First-principles data

## 15R-SiC
DFT (PBE) results
remark: doubtful: it includes the strain energy of another functional's geometry
formation energy: -0.3 eV per atom
measured: formation enthalpy -65.6 kJ/mol (15R, 298 K)

## NaCaLaI₆ in P312, no. 149
PET-MAD-S 1.6 (machine-learned potential) results
formation energy: -1.9 eV per atom

## WMoS₃Se in P3m1, no. 156
MACE-MPA-0 (machine-learned potential) results
remark: doubtful: it includes the strain energy of another functional's geometry
formation energy: -0.8 eV per atom

## Ag3NbSe4 in Imm2
PET-OMAD-S (machine-learned potential) results
formation energy: -0.2 eV per atom

## SnO₂ in P6₂22, no. 180
DFT (PBE) results
remark: doubtful: it includes the strain energy of another functional's geometry
formation energy: -1.2 eV per atom
measured: SnO2 (cassiterite, P42/mnm): formation enthalpy -581 kJ/mol, or -2.01 eV/atom (298 K)

## TaW in Cmmm, no. 65
DFT (PBE) results
formation energy: -0.1 eV per atom

## Mo₂PtCo in P3m1, no. 156
LAK results
remark: doubtful: it includes the strain energy of another functional's geometry
formation energy: 0.2 eV per atom

## MnFeNi in P3m1, no. 156
DFT (PBEsol) results
formation energy: 0.0 eV per atom

## In₂Ga₂SSe₃ in P3m1, no. 156
DFT-LDA results
formation energy: -0.5 eV per atom

## BiSbTe₃ in C2/m, no. 12
PET-OMAD-S (machine-learned potential) results
remark: doubtful: it includes the strain energy of another functional's geometry
formation energy: -0.1 eV per atom

## MgTiInC in P6̄m2, no. 187
SevenNet-l3i5 (machine-learned potential) results
formation energy: -0.2 eV per atom

## TaNbW₂C₄ in P2/m, no. 10
DFT (PBE) results
formation energy: -0.2 eV per atom